First-principles data

CdCoO3 [P4/mmm], started as P4/mbm
functional: SevenNet-l3i5 (machine-learned potential)
remark: doubtful: it relaxed to a cell whose proportions differ from the given one's by over 8%
volume: 10.7 Å³/atom